A pair made of substitutional F on the O site and substitutional Ti on the Hf site in HfO2 in Pca2_1 (charge 0, spin 1/2, on the O site with 3 Hf at a mean 2.10 Å, about C1 symmetry, nucleus: O with 1 Ti at 2.09 Å and 3 Hf at 2.11 to 2.21 Å, 2.09 Å from the atom with the most spin) was studied in HSE06 (remark: the electron may be partly the host's own), where its principal ¹⁷O hyperfine value (smallest in size) equals -0.15 MHz, its principal ¹⁷O hyperfine value (middle in size) equals 3.58 MHz, its principal ¹⁷O hyperfine value (largest in size) equals 4.36 MHz and its core-polarization part of the isotropic ¹⁷O hyperfine coupling equals -0.60 MHz.